DFT results

[DFT (LDA)] monoclinic MoCu₅ [Cm]: average of the 12 shortest interatomic distances from the Cu site = 2.545 angstrom
[DFT-PBEsol] monoclinic Cu₃Al₄ [C2/m]: average of the 12 shortest interatomic distances from the Cu site = 2.675 angstrom
[DFT-PBEsol] Cu2IrAg [C2/m]: average of the 12 shortest interatomic distances from the Cu site = 2.682 angstrom
[DFT-PBEsol] monoclinic CuAl₂B₆ [C2/m]: average of the 12 shortest interatomic distances from the Cu site = 2.382 angstrom
[DFT-PBEsol] monoclinic CoCu₂Ni [Cm]: average of the 12 shortest interatomic distances from the Cu site = 2.497 angstrom
[DFT-PBE] monoclinic Cu₃Au₂Ag₃Sn₄ [P2/m]: average of the 12 shortest interatomic distances from the Cu site = 3.045 angstrom
[DFT-PBEsol] monoclinic Mn₂IrCu [C2/m]: average of the 12 shortest interatomic distances from the Cu site = 2.596 angstrom